DFT results

NaLaTi2O6 (space group I-42m), -1.5% uniaxial strain along [001] by DFT-PBEsol → energy relative to the unstrained cell 2.461 meV/atom, uniaxial stress, positive in tension -4.517 GPa
galena (PbS) (space group Fm-3m), +1.2% shear strain between [001] and [110] by r²SCAN+SOC → energy relative to the unstrained cell 0.241 meV/atom, shear stress 0.241 GPa
beta-CuCl, -0.8% uniaxial strain parallel to [1-100] by r²SCANh (remark: doubtful: it includes the strain energy of another functional's geometry) → energy relative to the unstrained cell -0.157 meV/atom
NdNaS2 (space group R-3m, rhombohedral), -0.5% (0001) biaxial strain by PET-OMat-S+D3(BJ) (machine-learned potential) → energy relative to the unstrained cell 0.422 meV/atom, mean in-plane stress, positive in tension -0.573 GPa
Zn3STe2 (space group Cm), +3% biaxial strain in the (010) plane by PET-OMat-S (machine-learned potential) → energy relative to the unstrained cell 13.61 meV/atom, mean in-plane stress, positive in tension 2.697 GPa
Cd2SnSe3 (space group I4/mmm, tetragonal), +1.2% (100) biaxial strain by PET-OMAD-S (machine-learned potential) → energy relative to the unstrained cell 2.031 meV/atom, mean in-plane stress, positive in tension 1.148 GPa
AlB5N6 (space group Cm, monoclinic), +2.4% (001) biaxial strain by MACE-MPA-0 (machine-learned potential) → energy relative to the unstrained cell 17.67 meV/atom, mean in-plane stress, positive in tension 16.90 GPa
YNbO4 (space group P21), +0.75% uniaxial strain along [001] by MACE-MPA-0 (machine-learned potential) → energy relative to the unstrained cell 0.430 meV/atom, uniaxial stress, positive in tension 1.477 GPa